Computed values

Within r²SCAN+rVV10, the reaction OH* + phenol → OPh* + H2O (surface group's replacement) on hydroxylated rutile SnO2(110), with 4.7 terminal OH and 4.7 bridging OH per nm² (1.29 nm² cell) (remark: sensitive to the slab's thickness) is found to have a new Sn-O bond length in the product of 2.05 Å.